Calculations on Mo(CO)6 adsorbed on Cl-terminated α-cristobalite SiO$_2$(101) (4.9 Cl/nm²) (in-plane cell area 1.63 nm²) with r2SCAN+rVV10 yield a nearest-neighbor distance from the molecule's O to surface Cl of 3.16 Å and an adsorbate net charge from Bader analysis of -0.02 e.